- Ba₂SnTiO₆ (P4/mmm, No. 123), applied [100]–[001] shear of +1.5%: rigid-ion Morse (force field) energy relative to the unstrained cell 1.052 meV/atom, shear stress 1.675 GPa
- PbZrO₃ (lead zirconate) (Amm2, No. 38), (001) in-plane biaxial strain of +3%: MACE-MPA-0 (machine-learned potential) energy relative to the unstrained cell 20.10 meV/atom, mean in-plane stress, positive in tension 6.857 GPa
- L10 NiFe (P4/mmm, No. 123), (001) in-plane biaxial strain of +1%: SevenNet-l3i5 (machine-learned potential) energy relative to the unstrained cell 1.334 meV/atom, mean in-plane stress, positive in tension 1.829 GPa
- ordered In₀.₇₅Ga₀.₂₅N (Pm, No. 6), applied [010]–[100] shear of +2.4%: CHGNet 0.3.0 (machine-learned potential) energy relative to the unstrained cell 0.770 meV/atom, shear stress 0.667 GPa
- Zr2GeSiO8 (I-4), +2.4% uniaxial strain along [110]: PBE energy relative to the unstrained cell 4.971 meV/atom, uniaxial stress, positive in tension 6.485 GPa
- In₂GaAlAs₄ (Pmm2, No. 25), (100) in-plane biaxial strain of +1.5%: PBE energy relative to the unstrained cell 3.681 meV/atom, mean in-plane stress, positive in tension 1.563 GPa
- GeSb2SeTe3, sheet, +3.6% uniaxial strain in its plane, at right angles to a shortest lattice vector: MACE-MPA-0 (machine-learned potential) energy relative to the unstrained cell 4.599 meV/atom, uniaxial stress, positive in tension 1.835 N/m
- Bi₂O₂Se (bismuth oxyselenide) (I4/mmm, No. 139), (001) in-plane biaxial strain of -0.8%: PBEsol energy relative to the unstrained cell 1.699 meV/atom, mean in-plane stress, positive in tension -1.709 GPa
- Ag₄CuAl₅ (P6̄m2, No. 187), -2.25% [0001] uniaxial strain: PBEsol (remark: doubtful) energy relative to the unstrained cell 4.567 meV/atom
- Mg2NCl (R-3m), +1.5% shear strain between [11-20] and [1-100]: LDA energy relative to the unstrained cell 0.864 meV/atom, shear stress 1.372 GPa
- TiSn3S8 (R-3m), +0.75% biaxial strain in the (0001) plane: PBEsol energy relative to the unstrained cell 0.578 meV/atom, mean in-plane stress, positive in tension 0.652 GPa
- CrO₃ (chromium trioxide) (Ama2, No. 40), +1.5% [001] uniaxial strain: LDA energy relative to the unstrained cell 0.106 meV/atom, uniaxial stress, positive in tension 0.226 GPa
- Ba₂TiPbO₆ (Fm3̄m, No. 225), (001) in-plane biaxial strain of -2.4%: PBEsol energy relative to the unstrained cell 16.85 meV/atom, mean in-plane stress, positive in tension -8.119 GPa
- Ga₆PAs₅ (Cm, No. 8), (001) in-plane biaxial strain of -1.5%: MACE-MPA-0+D3(BJ) (machine-learned potential) energy relative to the unstrained cell 5.264 meV/atom, mean in-plane stress, positive in tension -2.561 GPa
- Sr₂CuSbO₆ (Fm3̄m, No. 225), -1% [001] uniaxial strain: MACE-MPA-0 (machine-learned potential) energy relative to the unstrained cell 0.477 meV/atom, uniaxial stress, positive in tension -1.232 GPa
- ScAlO₃ (scandium aluminate) (C2/m, No. 12), (001) in-plane biaxial strain of +1.5%: PET-OMat-S (machine-learned potential) energy relative to the unstrained cell 4.719 meV/atom, mean in-plane stress, positive in tension 4.581 GPa
- hcp rhenium (P6₃/mmc, No. 194), +1.6% axial strain along [11̄00] at fixed cross-section: PET-OMat-S (machine-learned potential) energy relative to the unstrained cell 6.394 meV/atom, uniaxial stress, positive in tension 8.206 GPa
- ordered Zr₀.₂₅Ti₁.₇₅N (Cm, No. 8), (001) in-plane biaxial strain of +1%: GFN1-xTB (tight binding) (remark: doubtful: it relaxed to a cell whose proportions differ from the given one's by over 8%) energy relative to the unstrained cell 2.943 meV/atom, mean in-plane stress, positive in tension 3.176 GPa
- Ga₂InAl₂N₅ (R3m, No. 160), (0001) in-plane biaxial strain of +2%: PBE energy relative to the unstrained cell 12.57 meV/atom, mean in-plane stress, positive in tension 9.694 GPa
- α-TiNBr (Pmmn), -1.5% uniaxial strain along [001]: vdW-DF-C09 energy relative to the unstrained cell 0.595 meV/atom, uniaxial stress, positive in tension -0.738 GPa
- Sb2Te3 (R-3m), -0.75% uniaxial strain along [11-20]: LDA energy relative to the unstrained cell 0.302 meV/atom, uniaxial stress, positive in tension -0.410 GPa
- Pb₂ZrTiO₆ (PZT 50/50) (P4mm, No. 99), +0.75% [100] uniaxial strain: PET-OMAD-S+D3(BJ) (machine-learned potential) energy relative to the unstrained cell 0.365 meV/atom, uniaxial stress, positive in tension 1.247 GPa
- Cd2HgSeTe2 (P3m1), -0.75% biaxial strain in the (0001) plane: PET-MAD-S 1.6 (machine-learned potential) energy relative to the unstrained cell 0.850 meV/atom, mean in-plane stress, positive in tension -0.539 GPa
- InGaSSe (P3m1, No. 156), +3.6% biaxial strain parallel to (0001), zero out-of-plane strain: LDA energy relative to the unstrained cell 20.12 meV/atom, mean in-plane stress, positive in tension 3.626 GPa